DFT (PBEsol) run on Ag4OBrI (I4mm) finished: volume = 20.4 Å³/atom
vdW-DF3-opt1 run on PbMgBiH (P4/nmm) finished: volume = 22.6 Å³/atom
PET-MAD-S 1.6 (machine-learned potential) run on Ag2Al2TeSe3 (Pm) finished: shear modulus (Hill average) = 13.39 GPa, Young's modulus (Hill average) = 36.69 GPa, highest zone-centre vibration of the computed cell = 426.8 cm⁻¹, energy of mixing from AgAlTe2 and AgAlSe2 in the Pmn21 structure = 8.143 meV/atom, Poisson's ratio (Hill average) = 0.370, longitudinal speed of sound in a polycrystal = 3.613 km/s
PET-OMat-S (machine-learned potential) run on ordered Ta2W0.5Mo0.5 (P4/mmm) finished: formation energy = -0.11 eV/atom
BEEF-vdW run on Cs2PbCl2At2 (I4/mmm), +2% [110] uniaxial strain finished: energy relative to the unstrained cell = 1.175 meV/atom, uniaxial stress, positive in tension = 0.395 GPa
r2SCAN+D3(BJ)-ATM run on beta-BaZrP2O8 finished: calculated smallest direct gap = 4.618 eV
optPBE-vdW run on HfZrNiGa3 (R3m) finished: volume = 16.4 Å³/atom
DFT (r2SCAN) run on VInSbF6 (P3), (0001) in-plane biaxial strain of +1% finished: magnetic moment = 0.33 μB/atom
rev-vdW-DF2 run on Ti4CuInN2 (P-6m2) finished: density of states within about 0.2 eV of the Fermi level = 0.654 states/eV per atom
DFT (PBEsol) run on Zr4P3N (Pm-3m) finished: formation energy = -1.31 eV/atom
r2SCAN+D4 run on Cs5F4I (C2/m) finished: static dielectric constant = 7.7
hybrid DFT (HSE06) run on Li2RaSiS4 (I-42m) finished: calculated smallest direct gap = 3.850 eV
B1WC run on Ga5Al3Sb4As4 (Amm2), -1.5% [100] uniaxial strain finished: calculated band gap = 0.90 eV
hybrid DFT (HSE06) run on Pt2NiSi6 (P-3m1) finished: volume = 15.0 Å³/atom
r2SCAN+D3(BJ) run on La2Y2TeSe3At4 (Cm) finished: volume = 38.1 Å³/atom
DFT (PBEsol) run on HfSe2 (Pnma) finished: volume = 19.9 Å³/atom